First-principles data

ordered InSb0.5As0.5 (I-42d)
functional: r2SCAN+rVV10
In root mean square displacement (1D RMSD) at 298 K: 0.120 Å
Sb root mean square displacement (1D RMSD) at 298 K: 0.111 Å
As root mean square displacement (1D RMSD) at 298 K: 0.108 Å

Ba2WS5 (I4mm)
functional: r2SCAN+rVV10
Ba root mean square displacement (1D RMSD) at 298 K: 0.120 Å
W root mean square displacement (1D RMSD) at 298 K: 0.100 Å
S root mean square displacement (1D RMSD) at 298 K: 0.117 Å

AgGa2AsSe2 (I-4m2)
functional: r2SCAN+rVV10
Ag root mean square displacement (1D RMSD) at 298 K: 0.191 Å
Ga root mean square displacement (1D RMSD) at 298 K: 0.105 Å
As root mean square displacement (1D RMSD) at 298 K: 0.095 Å
Se root mean square displacement (1D RMSD) at 298 K: 0.121 Å

ScSi4B18C (C2/m)
functional: r²SCAN
Sc root mean square displacement (1D RMSD) at 298 K: 0.102 Å
Si root mean square displacement (1D RMSD) at 298 K: 0.060 Å
B root mean square displacement (1D RMSD) at 298 K: 0.059 Å
C root mean square displacement (1D RMSD) at 298 K: 0.053 Å

graphite (carbon) (P6_3/mmc)
functional: r2SCAN+rVV10
C root mean square displacement (1D RMSD) at 298 K: 0.100 Å

IrSbTe (P213)
functional: r²SCAN
Ir root mean square displacement (1D RMSD) at 298 K: 0.055 Å
Sb root mean square displacement (1D RMSD) at 298 K: 0.060 Å
Te root mean square displacement (1D RMSD) at 298 K: 0.060 Å

double perovskite Sr2TmSbO6
functional: r²SCAN
Sr root mean square displacement (1D RMSD) at 298 K: 0.085 Å
Tm root mean square displacement (1D RMSD) at 298 K: 0.058 Å
Sb root mean square displacement (1D RMSD) at 298 K: 0.051 Å
O root mean square displacement (1D RMSD) at 298 K: 0.088 Å

Ta2Mo2C3 (C2/m)
functional: r²SCAN
Ta root mean square displacement (1D RMSD) at 298 K: 0.053 Å
Mo root mean square displacement (1D RMSD) at 298 K: 0.054 Å
C root mean square displacement (1D RMSD) at 298 K: 0.060 Å

WMn2B4 (Immm)
functional: r²SCAN
W root mean square displacement (1D RMSD) at 298 K: 0.045 Å
Mn root mean square displacement (1D RMSD) at 298 K: 0.052 Å
B root mean square displacement (1D RMSD) at 298 K: 0.060 Å

ordered Mg0.75Zn0.25O (P4/mmm)
functional: r²SCAN
Mg root mean square displacement (1D RMSD) at 298 K: 0.065 Å
Zn root mean square displacement (1D RMSD) at 298 K: 0.067 Å
O root mean square displacement (1D RMSD) at 298 K: 0.065 Å

AgHg2InTe4 (I-42m)
functional: r2SCAN+rVV10
Ag root mean square displacement (1D RMSD) at 298 K: 0.189 Å
Hg root mean square displacement (1D RMSD) at 298 K: 0.197 Å
In root mean square displacement (1D RMSD) at 298 K: 0.140 Å
Te root mean square displacement (1D RMSD) at 298 K: 0.144 Å

ordered TiGe0.5Si0.5 (P2_1/m)
functional: r²SCAN
Ti root mean square displacement (1D RMSD) at 298 K: 0.065 Å
Ge root mean square displacement (1D RMSD) at 298 K: 0.066 Å
Si root mean square displacement (1D RMSD) at 298 K: 0.065 Å

SrAgSeF (P4/nmm)
functional: r²SCAN
Ag root mean square displacement (1D RMSD) at 298 K: 0.146 Å
Sr root mean square displacement (1D RMSD) at 298 K: 0.096 Å
Se root mean square displacement (1D RMSD) at 298 K: 0.100 Å
F root mean square displacement (1D RMSD) at 298 K: 0.105 Å

MnVO4 (Imma)
functional: r2SCAN+U
Mn root mean square displacement (1D RMSD) at 298 K: 0.070 Å
V root mean square displacement (1D RMSD) at 298 K: 0.063 Å
O root mean square displacement (1D RMSD) at 298 K: 0.080 Å

MgZnHfO4 (Imma)
functional: r²SCAN
Mg root mean square displacement (1D RMSD) at 298 K: 0.074 Å
Zn root mean square displacement (1D RMSD) at 298 K: 0.076 Å
Hf root mean square displacement (1D RMSD) at 298 K: 0.064 Å
O root mean square displacement (1D RMSD) at 298 K: 0.071 Å

LaZnF5 (C2/c)
functional: r²SCAN
La root mean square displacement (1D RMSD) at 298 K: 0.088 Å
Zn root mean square displacement (1D RMSD) at 298 K: 0.093 Å
F root mean square displacement (1D RMSD) at 298 K: 0.164 Å

Ca5VN5 (Pbcm)
functional: r²SCAN
Ca root mean square displacement (1D RMSD) at 298 K: 0.081 Å
V root mean square displacement (1D RMSD) at 298 K: 0.061 Å
N root mean square displacement (1D RMSD) at 298 K: 0.088 Å

ordered BeTe0.75Se0.25 (P-4m2)
functional: r²SCAN
Be root mean square displacement (1D RMSD) at 298 K: 0.097 Å
Te root mean square displacement (1D RMSD) at 298 K: 0.080 Å
Se root mean square displacement (1D RMSD) at 298 K: 0.080 Å

Er2OS2 (P21/c)
functional: r²SCAN
Er root mean square displacement (1D RMSD) at 298 K: 0.074 Å
O root mean square displacement (1D RMSD) at 298 K: 0.076 Å
S root mean square displacement (1D RMSD) at 298 K: 0.083 Å

beta-zinc oxalate
functional: r²SCAN
Zn root mean square displacement (1D RMSD) at 298 K: 0.126 Å
C root mean square displacement (1D RMSD) at 298 K: 0.087 Å
O root mean square displacement (1D RMSD) at 298 K: 0.101 Å

MoRu3 (P-6m2)
functional: r²SCAN
Mo root mean square displacement (1D RMSD) at 298 K: 0.065 Å
Ru root mean square displacement (1D RMSD) at 298 K: 0.055 Å

ScPtZn (Cmcm)
functional: r²SCAN
Sc root mean square displacement (1D RMSD) at 298 K: 0.078 Å
Pt root mean square displacement (1D RMSD) at 298 K: 0.076 Å
Zn root mean square displacement (1D RMSD) at 298 K: 0.092 Å

RbCaAs (P4/nmm)
functional: r2SCAN+rVV10
Rb root mean square displacement (1D RMSD) at 298 K: 0.185 Å
Ca root mean square displacement (1D RMSD) at 298 K: 0.117 Å
As root mean square displacement (1D RMSD) at 298 K: 0.118 Å

CaPdSi (P21/c)
functional: r²SCAN
Ca root mean square displacement (1D RMSD) at 298 K: 0.098 Å
Pd root mean square displacement (1D RMSD) at 298 K: 0.094 Å
Si root mean square displacement (1D RMSD) at 298 K: 0.096 Å